{"compound": "slab model of the tetragonal ZrO2 (100) surface (P42/nmc, free-standing, 10 cation layers)", "system": "indexed on a 3.6 × 3.6 × 5.2 Å cell, bare", "method": "r2SCAN+rVV10", "remark": "not checked against measurements; it may have no barrier to the lower form; only metastable", "separation of cation layers 1 and 2 (layer 1 outermost, mean of the two faces) [Å]": 1.506, "separation of cation layers 2 and 3 (layer 1 outermost, mean of the two faces) [Å]": 1.966, "separation of cation layers 3 and 4 (layer 1 outermost, mean of the two faces) [Å]": 1.748, "separation of cation layers 4 and 5 (layer 1 outermost, mean of the two faces) [Å]": 1.825, "separation of cation layers 5 and 6 (layer 1 outermost, mean of the two faces) [Å]": 1.785}